First-principles data

Within r²SCAN, a Fe interstitial defect in ordered In₀.₅Al₀.₅P (P-4m2) is found to have a Bader charge on Fe for defect charge state q = +3 of 0.86 e, a Bader charge on Fe for defect charge state q = +2 of 0.72 e, a Bader charge on Fe for defect charge state q = +1 of 0.53 e and a Bader charge on Fe for defect charge state q = 0 of 0.11 e.